Ba3Sr6La6Al6Re4O35 (Immm) was studied in hybrid DFT (HSE06), where its calculated E_g (direct) equals 2.66 eV. AgThNTe (P4/nmm) was studied in hybrid DFT (HSE06), where its calculated E_g (direct) equals 2.00 eV. MnAlSi (P4/nmm) was studied in DFT (r2SCAN), where its calculated E_g (direct) equals 1.20 eV. Within hybrid DFT (HSE06), Ba2NiThO6 (P6_3/mmc) is found to have a calculated E_g (direct) of 3.22 eV. Al3VO7 (C2) was studied in DFT (r2SCAN), where its calculated E_g (direct) equals 3.35 eV. Within hybrid DFT (HSE06), Ag2FeO4 (Fddd) is found to have a calculated E_g (direct) of 0.83 eV. Within r2SCAN+rVV10, Bi2CuAlS5 (Cmc2_1) (NM calculation) is found to have a calculated E_g (direct) of 0.62 eV. Within hybrid DFT (HSE06), B6O3N4 (Fdd2) is found to have a calculated E_g (direct) of 5.84 eV. Li9Ca2MgOF13 (I4/mmm) was studied in hybrid DFT (HSE06), where its calculated E_g (direct) equals 5.87 eV. Within DFT (r2SCAN), MgAl2SiO6 (R-3) is found to have a calculated E_g (direct) of 6.44 eV. ZnO (P63/mmc) was studied in hybrid DFT (HSE06), where its calculated E_g (direct) equals 2.48 eV. When ZnO (adamantine, P63mc) is measured, the band gap is 3.3 eV (300 K). AgCuTh2N2Te2 (P-4m2) was studied in hybrid DFT (HSE06), where its calculated E_g (direct) equals 2.23 eV. Ruddlesden-Popper Ba2ZrO4 (I4/mmm) was studied in hybrid DFT (HSE06), where its calculated E_g (direct) equals 4.79 eV. Within DFT (r2SCAN), NaLiCuOF2 (P1) is found to have a calculated E_g (direct) of 0.54 eV. Cu5FeSc2Ga3AlO13 (P3m1) was studied in r2SCAN+U, where its calculated E_g (direct) equals 1.64 eV. Fe6WO12 (R-3) was studied in hybrid DFT (HSE06), where its calculated E_g (direct) equals 3.24 eV. V2SiO4 (Fd-3m) was studied in hybrid DFT (HSE06), where its calculated E_g (direct) equals 3.07 eV, its crystallographic density D_x equals 4.65 g/cm³ and its formation energy ΔE_cp relative to the most competing phases equals -41 meV per atom. SrCuScF6 (C2/m) was studied in DFT (r2SCAN), where its calculated E_g (direct) equals 2.52 eV. Zn11Sn3Ge4Sb2Te10 (I-4m2) was studied in hybrid DFT (HSE06), where its calculated E_g (direct) equals 0.27 eV and its calculated E_gap with SO coupling equals 0.20 eV. Ni6Co2Mn6MoO24 (P-3) was studied in hybrid DFT (HSE06), where its calculated E_g (direct) equals 2.60 eV, its crystallographic density D_x equals 5.85 g/cm³ and its formation energy ΔE_cp relative to the most competing phases equals 41 meV per atom. Within hybrid DFT (HSE06), Mo5O14Cl2 (P21) is found to have a calculated E_g (direct) of 2.85 eV. FeScSb2O6 (Pc) was studied in r2SCAN+U+rVV10, where its calculated E_g (direct) equals 2.32 eV. SbB3O6 (C2) was studied in hybrid DFT (HSE06), where its calculated E_g (direct) equals 5.83 eV. LiFeSiO4 (C2221) was studied in hybrid DFT (HSE06), where its calculated E_g (direct) equals 4.51 eV.